According to r2SCAN+rVV10, MgSn3Se4 [R-3m] has a mean phonon frequency (Mg) of 173 cm-1, a mean phonon frequency (Sn) of 77 cm-1 and a mean phonon frequency (Se) of 106 cm-1.
At the r²SCAN level, AgGa3As2Se2 [P-4m2] shows a mean phonon frequency (Ag) of 73 cm-1, a mean phonon frequency (Ga) of 173 cm-1, a mean phonon frequency (As) of 189 cm-1 and a mean phonon frequency (Se) of 150 cm-1.
According to r²SCAN, spinel ZnCr2S4 has a mean phonon frequency (Zn) of 150 cm-1, a mean phonon frequency (Cr) of 243 cm-1 and a mean phonon frequency (S) of 279 cm-1.
According to r²SCAN, Co(IO3)2 [P2_1] has a mean phonon frequency (Co) of 197 cm-1, a mean phonon frequency (I) of 196 cm-1 and a mean phonon frequency (O) of 402 cm-1.
According to r²SCAN, Mn3Pd5 [Cmmm] has a mean phonon frequency (Mn) of 175 cm-1 and a mean phonon frequency (Pd) of 137 cm-1.
According to r2SCAN+U, Sm2Co(SO4)2(TeO3)2 [P-1] has a mean phonon frequency (Sm) of 136 cm-1, a mean phonon frequency (Co) of 214 cm-1, a mean phonon frequency (Te) of 185 cm-1, a mean phonon frequency (S) of 685 cm-1 and a mean phonon frequency (O) of 474 cm-1.
According to r2SCAN+rVV10, AsSe2 [C2] has a mean phonon frequency (As) of 155 cm-1 and a mean phonon frequency (Se) of 134 cm-1.
At the r2SCAN+rVV10 level, Ca2AuBi [Fm-3m] shows a mean phonon frequency (Ca) of 151 cm-1, a mean phonon frequency (Au) of 32 cm-1 and a mean phonon frequency (Bi) of 70 cm-1.
According to r2SCAN+rVV10, Cs2SnS3 [C2/m] has a mean phonon frequency (Cs) of 53 cm-1, a mean phonon frequency (Sn) of 146 cm-1 and a mean phonon frequency (S) of 200 cm-1.
At the r2SCAN+rVV10 level, C10H10Cl4MnN2 [C2/c] shows a mean phonon frequency (N) of 799 cm-1, a mean phonon frequency (H) of 1684 cm-1, a mean phonon frequency (Mn) of 142 cm-1, a mean phonon frequency (C) of 870 cm-1 and a mean phonon frequency (Cl) of 144 cm-1.
According to r²SCAN, YAgO2 [P6_3/mmc] has a mean phonon frequency (Ag) of 101 cm-1, a mean phonon frequency (Y) of 184 cm-1 and a mean phonon frequency (O) of 414 cm-1.
According to r2SCAN+rVV10, In2Se5 [I4/m] has a mean phonon frequency (In) of 118 cm-1 and a mean phonon frequency (Se) of 134 cm-1.
At the r2SCAN+rVV10 level, CsSCN [Pnma] shows a mean phonon frequency (Cs) of 57 cm-1, a mean phonon frequency (C) of 750 cm-1, a mean phonon frequency (N) of 518 cm-1 and a mean phonon frequency (S) of 205 cm-1.
According to r²SCAN, Sr2AgPtO6 [P21/c] has a mean phonon frequency of 274 cm-1, a Debye temperature of the mean phonon frequency of 525 K, a widest phonon gap of 9 cm-1, a zero point energy of 50.9 meV/atom and an isochoric specific heat at 298 K of 0.366 J/(g K).
At the r2SCAN+U level, Ca4NiO6 [R-3c] shows a mean phonon frequency (Ca) of 232 cm-1, a mean phonon frequency (Ni) of 352 cm-1 and a mean phonon frequency (O) of 404 cm-1.
According to r²SCAN, Ca2MgN2 [P2_1/c] has a mean phonon frequency (Ca) of 219 cm-1, a mean phonon frequency (Mg) of 316 cm-1 and a mean phonon frequency (N) of 398 cm-1.